First-principles data

With HSE12, we obtain for the (010) surface of Ba2Se3 [Cmc21] (4.4 Å film) a calculated minimum vertical band gap of 3.167 eV.